DFT results

1. Ga$_2$AlP$_3$ (space group P3m1, no. 156), biaxial ε$_∥$ = +2.4%, (0001) plane: GFN1-xTB (tight binding) (remark: without LO-TO splitting) maximum zone-center phonon frequency (no LO-TO splitting) 398 cm-1